Simulation summary

Al4P3As [R3m]
functional: r²SCAN
mh* (harmonic average over directions): 0.361 m₀